DFT results

We ran r²SCAN+D4 on the Br_S defect (site 1 of 3) in Ag3AsS4 (space group Pmn2_1, no. 31) (substituted fraction x = 1/16) (remark: doubtful) and found that its calculated max. energy gap near E_F is 0.763 eV.

When YbCs2Cl4 (space group I4/mmm, no. 139) is calculated with r2SCAN meta-GGA, the calculated lowest direct band-gap energy E_dir is 0.747 eV.

We ran r2SCAN meta-GGA on vanadium incorporated on the Hf sublattice in C14 Mn2Hf (space group P6_3/mmc, no. 194) (substituted fraction x = 1/12) (remark: doubtful) and found that its lattice parameter a is 4.901 angstrom, its unit-cell parameter c is 8.180 angstrom, its mean dopant–neighbour distance over the 16 closest atoms is 2.888 angstrom and its change in average atomic volume is -0.358 %.

When Zn3Pd2Sr2 (space group C2/m, no. 12) is calculated with r2SCAN meta-GGA, the E_form is -0.52 eV/atom.

When a (110) slab of GaFe4Ti3 (space group P4/mmm, no. 123) (thickness t = 8.2 Å) is calculated with GGA-PBEsol, the magnetization M is 0.33 μB/atom.

We ran TM on the Zr_Hf defect in V3Ta2Hf2C7 (space group R-3m, no. 166) (doped with 25% zirconium) and found that its average DOS within approximately ±0.4 eV of the Fermi level is 0.432 states/eV per atom.

We ran HSE06 hybrid DFT on a (010) slab of Pb2CaTe3 (space group Immm, no. 71) (thickness t = 12.8 Å) and found that its surface energy γ is 0.19 J/m².

When the U_i^{×} defect in Cd2UO5 (space group C2/c, no. 15) (supercell of 32 atoms) is calculated with r2SCAN meta-GGA, the M_tot per cell is 6.001 μ_B and the maximum local spin moment is 1.635 μ_B.

When a (10-10) slab of In5Sr (space group P6/mmm, no. 191) (thickness t = 9.0 Å) is calculated with HSE06 hybrid DFT (remark: doubtful: it includes the strain energy of another functional's geometry), the surface energy γ is 0.56 J/m².

We ran BEEF-vdW on the W_Nb defect (8-fold site) in Ru7Nb6Ta (space group P-1, no. 2) (substituted fraction x = 1/12) and found that its average DOS within approximately ±0.4 eV of the Fermi level is 0.658 states/eV per atom.

We ran r²SCAN+D4 on a (100) slab of Ag2NaCl3 (space group I4/mmm, no. 139) (thickness t = 3.9 Å) and found that its CBM depth below vacuum is 3.39 eV.

When a sheet of In2Ga2S3Se (space group Cm) (1 layer) is calculated with r²SCAN+D3(BJ), the average nearest-neighbor distance ⟨d_NN⟩ is 2.388 angstrom, the height difference Δz between the highest and lowest atoms is 5.020 angstrom, the lattice parameter a is 3.754 angstrom and the cell parameter along the b axis is 6.518 angstrom.

We ran GGA-PBEsol on a (110) surface slab of TiNaCs2Br6 (thickness ~8 Å, Cl replacing the outermost Br atoms) and found that its valence band maximum below the vacuum level is 3.86 eV.

We ran HSE06 hybrid DFT on the Zn_Mg defect (next to 2 Ag, 6 Au and 6 Mg) in Ag2Au2Mg3 (space group C2/m, no. 12) (substituted fraction x = 1/12) and found that its substitution energy E_sub is 0.55 eV.

When the Cl_C defect (site 4 of 4) in TiTa2C3 (space group P-3m1, no. 164) (substituted fraction x = 1/24) is calculated with SCAN+rVV10, the average DOS within approximately ±0.4 eV of the Fermi level is 0.236 states/eV per atom.

When TaNa2CsSe3S (space group Cm, no. 8) is calculated with DFT-LDA (remark: doubtful: it includes the strain energy of another functional's geometry), the ΔE_mix vs. I-42m CsNa2TaS4 and I-42m CsNa2TaSe4 is -1.893 meV per atom.

When the C_i^{×} defect in Ni3CuSr2Sb4 (space group P-4m2, no. 115) (30-atom supercell, referenced to the pure elements) is calculated with r2SCAN meta-GGA, the formation energy E_f is 2.61 eV.

When the (010) surface of Ag2GeSbS4 (space group Pmn21) (12.0 Å film) is calculated with r2SCAN meta-GGA (remark: doubtful), the vacuum work function is 4.76 eV.

When the Ni_Rh defect (8-fold site) in Ga3Rh4Sc (space group R-3m, no. 166) (substituted fraction x = 1/16) is calculated with GGA-PBEsol, the average DOS within approximately ±0.4 eV of the Fermi level is 0.368 states/eV per atom.

When the Sb_Ca defect in ordered Na1.5Li0.5CaNI (space group Fmmm, no. 69) (substituted fraction x = 1/6) is calculated with GGA-PBEsol, the lattice parameter a is 9.139 angstrom, the cell parameter along the b axis is 8.991 angstrom, the unit-cell parameter c is 10.57 angstrom, the mean dopant–neighbour distance over the 2 closest atoms is 2.156 angstrom and the change in average atomic volume is 3.468 %.

We ran r²SCAN-L on Ir2Ba2BGe2 (space group C2/m, no. 12) (remark: doubtful: it includes the strain energy of another functional's geometry) and found that its E_form is -0.69 eV/atom.

When CuAuPt2 (space group R-3m, no. 166) is calculated with HISS, the average DOS within approximately ±0.2 eV of the Fermi level is 0.309 states/eV per atom and the mean magnitude of the group velocity on the Fermi surface is 10.74 10⁵ m/s.

When a (010) slab of ordered Cd0.75Zn0.25S0.75Se0.25 (space group Cm, no. 8) (thickness t = 8.1 Å) is calculated with optB88-vdW (remark: doubtful: it includes the strain energy of another functional's geometry), the surface energy γ is 0.45 J/m².

We ran HSE06 hybrid DFT on a two-dimensional structure of TcNa2I6 (space group R-3, no. 148) (2-layer slab) and found that its average DOS within approximately ±0.2 eV of the Fermi level is 0.587 states/eV per atom.

When a (100) surface slab of CoZrHfAs (film thickness ~10 Å, plane indexed on the ordered lattice, P replacing the outermost As atoms) is calculated with GGA-PBEsol, the vacuum work function is 4.01 eV.

When the (001) surface of SrCaInN (space group Cmcm) (7.4 Å film) is calculated with BEEF-vdW, the vacuum work function is 3.26 eV.

We ran r2SCAN meta-GGA on the (001) surface of Ag3In (space group Pmmn) (10.2 Å film) and found that its surface energy γ is 0.71 J/m².

We ran WC on a (110) slab of GaPdY2 (space group P4/mmm, no. 123) (thickness t = 9.9 Å) (remark: doubtful) and found that its average DOS within approximately ±0.2 eV of the Fermi level is 0.683 states/eV per atom.

When PdNbGe (space group Pnma, no. 62) is calculated with HSE06 hybrid DFT, the volume per atom is 15.7 A^3/atom.

When a (110) slab of Al5NiRh2Ru2 (space group P4mm, no. 99) (thickness t = 4.2 Å) is calculated with HSE06 hybrid DFT, the average DOS within approximately ±0.2 eV of the Fermi level is 0.447 states/eV per atom.

We ran HSE06 hybrid DFT on a (11-20) slab of SnMgF6 (space group R-3, no. 148) (thickness t = 10.6 Å) and found that its surface energy γ is 0.73 J/m².

We ran DFT-LDA on the B_i^{×} defect in NiSb2 (space group Pa-3, no. 205) (supercell of 24 atoms) and found that its average DOS within approximately ±0.4 eV of the Fermi level is 0.398 states/eV per atom.